According to RPA@r²SCAN, Mn2NiAl2B2 [Cmmm] (remark: doubtful: it includes the strain energy of another functional's geometry) has a formation energy of -0.48 eV/atom. At the HSE06+D3 level, C4H20B4Cl2N2O6 [P-1] (at 2 GPa) shows a longest distance from Cl to its first shell of neighbours of 2.134 Å and a change in volume of -11.53 %.